Calculated properties

Crystal	Symmetry	Case	Functional	Remark	Result
orthorhombic iridium monosilicide (IrSi)	Pnma	suspended (101)-oriented film, 1.66 nm in thickness,, atomic layers: 24, termination: Ir on Si (both surfaces), as-cut outer layer spacing: 0.21 Å	RPBE on rescaled r2SCAN geometries	functionals differ widely on its moments	N(EF) 0.427 states/(eV atom)
surface-hydroxylated bixbyite-structured In2O3(111) bearing 3.4 bridge-bonded OH per nm²	-	C atom (in C5HF6O2; bonded to 3 F and C; C-F 1.32 to 1.35 Å, C-C 1.55 Å) of reacted hexafluoroacetylacetone (enol) (split into C5HF6O2 (on In) and H (on O)), coverage 0.56 × 10¹⁴ cm⁻²	r2SCAN+rVV10	other products may be lower	height z (z = 0 at the top heavy atom of the adsorbate-free surface) 2.1 Å
all-amorphous HfO2-on-InGa3Zn2O8 stack	-	Ga atom (bonded to 3 O at 1.83 to 1.84 Å and 1 N at 1.87 Å; bonded to the added N; 6.8 Å into the amorphous InGa3Zn2O8 from the interface) at N on O's site with added H (charge 0; 4.9 Å into the amorphous InGa3Zn2O8 from the interface) in a stack	r2SCAN ΔSCF on HSE06 geometries	atoms' shifts narrowly missed their lab check; one small model of the interface; includes a wider rearrangement of the stack	Ga 2p core-level shift relative to the same atom in the defect-free structure -0.68 eV
MgZnO2 (Pmc21) with Nb on 6.25% of the Zn sites (1.3×10²¹ cm⁻³)	-	ordered alloy, periodic array of neutral dopants, at the undoped r2SCAN lattice, no spin-orbit coupling	LAK on r2SCAN geometries	the same calculation in HSE06 missed its lab check	calculated energy gap change due to doping, between the band edges of host character 0.045 eV
wurtzite GaN	P63mc	Re on Ga's site, charge +4	r2SCAN	-	average partial charge from Bader analysis of 4 nitrogen atoms 1.8 Å away from the defect center -1.35 e; atoms-in-molecules (AIM) charge of one nitrogen atom 3.2 Å from the defect's center -1.61 e; average partial charge from Bader analysis of 12 gallium atoms 3.3 Å away from the defect center 1.62 e
Si occupying one C site near the interface between (1-100)-oriented 4H-SiC and its SiO2 overlayer	-	at a depth of 5.6 Å in the 4H-SiC from interface 2, site bound to 4 Si	TASK	one site in one model; the same calculation in HSE06 missed its lab check	effective U for charge state +1 0.48 eV
hexagonal lanthanum(III) oxide	P-3m1	(Si(La)–N(O)) defect complex, charge 0, on the O site with 4 La at 2.37 to 2.45 Å, atom: N with 1 Si at 1.71 Å and 3 La at 2.50 to 2.62 Å, part of the defect	r2SCAN	-	ground-state Bader charge of N -2.00 e
hexagonal vanadium disilicide (VSi2)	P6222	anti-site disordering, LRO parameter S = 0.50 (S = 1 ordered, S = 0 random), ferromagnetic starting moments, static lattice, direction-averaged	LDA + Kubo-Greenwood on PBEsol geometries	not checked against measurements; the host has few or slow carriers, so it may be off severalfold; the lattice partly rebuilt itself on relaxing; a cell changed shape, which a film might not allow	residual resistivity ρ_↑ of the spin channel parallel to the initial magnetic moments 390 μΩ-cm; spin-resolved residual resistivity for spin opposite to the starting magnetization 390 μΩ-cm
amorphous Mo48Si12N40	-	melt-quenched	PBEsol	a learned potential made the glass	typical Si–Si nearest-neighbor distance 2.96 Å; typical distance from Si to its nearest N neighbor 1.80 Å; typical distance from Si to its nearest Mo neighbor 2.50 Å; typical N–N nearest-neighbor distance 2.66 Å; typical distance from N to its nearest Mo neighbor 2.02 Å; typical Mo–Mo nearest-neighbor distance 2.68 Å
α-AlF3(01-12) at its sixfold site	-	reaction Al* + 3 F* + PMe3(g) → Al vacancy + AlF3(PMe3)(g) at a top Al atom (originally bonded to 6 F), 1.92 nm² cell	HSE06-D3(BJ)//r2SCAN+rVV10	not checked against measurements	overall reaction energy per removed atom 3.63 eV
amorphous As2Se3	-	one CH4 molecule	rev-vdW-DF2 on r2SCAN+rVV10 geometries	not checked against measurements; a learned potential made the glass	E_sol (most stable site, vs. free gas, < 0 if bound, median of 5 cells) -0.10 eV
reaction Mo((CH3)3CN)2Cl2* → Mo(CH3C(CH2)(CH3)N)((CH3)3CN)Cl2* + H* on Mo(110) precovered with 5.7 CH3 per nm²	-	in-plane cell area 1.75 nm²	harmonic transition-state theory on optB88-vdW//rev-vdW-DF2	the same calculation in rev-vdW-DF2 missed its lab check on clean surfaces' barriers; a ligand has nearly left the adsorbed molecule; may be too fast, as any rise to the separated fragments isn't counted	lg(k_fwd/s⁻¹) at 200 °C 3.8; lg(k_fwd/s⁻¹) at 300 °C 5.4; lg(k_fwd/s⁻¹) at 400 °C 6.5
PtSSe on HfS2 with the Se plane at the interface (Se-Pt-S upward), AbC AbC stacking	-	site order bottom to top, uppercase = anion, coherently strained layers	optB86b-vdW	not checked against measurements	valence-band maximum (VBM) vs. vacuum above the slab -6.517 eV; CBM energy referenced to the top-surface vacuum level -6.025 eV
SiF3* on Si-terminated tetragonal WSi2(112) with F* preadsorbed at 9.6 nm⁻²	-	in-plane cell area 1.24 nm²	r2SCAN+rVV10//rev-vdW-DF2	the same calculation in rev-vdW-DF2 missed its lab check on clean surfaces; the surface itself rearranges; the layer rearranges into a higher form than its reference, and a lower one may exist; an adsorbed state may be short-lived; may include a further rebuilding of the surface	formation energy taking HF(g), SiH4(g) and H2(g) as reference states -3.95 eV; ΔE_ads relative to the clean surface (positive = weaker adsorption) 1.04 eV
orthorhombic Hf0.5Zr0.5O2(100) on amorphous SiO2	-	O atom (bonded to 1 Si at 1.73 Å, 1 Zr at 2.14 Å and 1 Hf at 2.14 Å; 5.4 Å from the defect's centre; 0.3 Å into the amorphous SiO2 from the interface) at interstitial H (charge -1; 0.4 Å into the amorphous SiO2 from the interface) in a stack	HSE06 ΔSCF	atoms' shifts narrowly missed their lab check; one small model of the interface; the alloy is an ordered stand-in	O 1s core-level shift relative to the same atom in the defect-free structure -0.21 eV
interstitial yttrium impurity in amorphous hydrogenated silicon-rich nitride (SiN:H, 13% H)	-	electron chemical potential at midgap	PBEsol on r2SCAN geometries	not checked against measurements; the glass is a bond-switching model	thermodynamically stable charge state 1 e
Hf(NH2)Cp2 adsorbed on Hf/N-terminated HfN(100)	-	-	RPBE//rev-vdW-DF2	the same calculation in rev-vdW-DF2 missed its lab check	formation energy relative to Hf(s), CH4(g), NH3(g) and H2(g) 11.11 eV
non-crystalline In-Zn oxide of metal composition In:Zn = 2:1	-	O atom (bonded to 3 In and 1 Zn; 3.78 Å from the defect) at interstitial H (charge +1; as a hydroxyl; nearest metals In at 2.6 Å, In at 2.7 Å, In at 2.7 Å, Zn at 2.8 Å and In at 2.9 Å)	r2SCAN	not checked against measurements; a learned potential made the glass; includes a lasting rearrangement of the glass; without the cell's charged background, about 0.2 eV higher per unit of positive charge; with the core hole its sign may differ	initial-state chemical shift of the O 1s binding energy from its mean in the defect-free film -0.21 eV; ΔEB(O 1s, initial state) with respect to the same site in the defect-free cell -0.01 eV
Ta4N3	I4/mmm	Mo on Ta's site, vacancy-ordered rock-salt structure, the lowest of the inequivalent sites	r2SCAN	-	partial charge on molybdenum from Bader analysis 0.79 e; local magnetic moment on Mo 0 Bohr magnetons; trace of the relaxation volume tensor -1.8 Å3; closest Mo-N contact 2.14 Å
Si(111), with one H on each top Si atom, then modified (added H: 1.7 per nm²)	-	recoil ejection of H from the surface, kick along the outward normal to the H atom, which has 1 H-Si bond to the surface and is outermost, 1.15 nm² cell at 0 K, one trajectory after a recoil of 3.591 eV	r2SCAN molecular dynamics	-	local magnetic moment in the atomic spheres of the H at 2.18 fs 0.00 Bohr magnetons; local magnetic moment in the atomic spheres of the H at 5.09 fs 0.00 Bohr magnetons; local magnetic moment in the atomic spheres of the H at 9.58 fs 0.32 Bohr magnetons; local magnetic moment in the atomic spheres of the H at 14.97 fs 0.36 Bohr magnetons
6-atom tin cluster supported on bare β-Si3N4(0001)	-	lowest-energy structure found, unreacted with the surface	HSE06+D3(BJ)//r2SCAN+rVV10	the same calculation in r2SCAN+rVV10 missed its lab check; the surface is metastable, as it has a lower form	Eb/n relative to isolated adatoms (positive = attractive) 0.49 eV; mean adsorption energy per atom relative to free atoms (positive = exothermic) 4.63 eV; E_frag (4 + 2 atoms, fragments adsorbed) 0.87 eV
fluorinated wurtzite ZnO(10-10), with 11.9 F per nm²	-	ligand transfer F* + CH3COOH → CH3COO* + HF, which hands CH3COO to a top Zn atom (originally bonded to 4 F and 1 O), 1.34 nm² cell	HSE06-D3(BJ)//r2SCAN+rVV10	r2SCAN+rVV10 missed its lab check on barriers; a lower path may exist; the surface is metastable, as it has a lower form	barrier height measured from the adsorbed state 0.55 eV; ΔETS (relative to the separated reactants) -0.55 eV; reverse activation barrier relative to the adsorbed products 0.14 eV; max_(i<j) (Ej − Ei) along the reaction path, including desorption 0.84 eV
cubic diamond (carbon)	-	Pd(C) defect, charge -2, spin 1, about C3v symmetry, nucleus: C with 4 C at 1.54 to 1.57 Å, 2.91 Å from the atom with the most spin, mean of 6 alike	DD-PBE0 on HSE06 geometries	-	¹³C isotropic hyperfine parameter a_iso 6.25 MHz; dipolar part of the ¹³C hyperfine interaction, (A∥ − A_iso)/2 0.60 MHz; atomic spin population (Voronoi partitioning) 0.012 electrons
adsorbed SiH3 on the silicon-terminated (111) surface of C54-phase TiSi2 already bearing 6.6 iodine adatoms per square nanometer	-	in-plane cell area 1.36 nm²	rev-vdW-DF2	the surface itself rearranges	net atoms-in-molecules (AIM) charge of the adsorbate -0.04 e; adsorption-induced work function shift Δφ 0.02 eV; wavenumber of the stiffest harmonic adsorbate mode 2159 cm⁻¹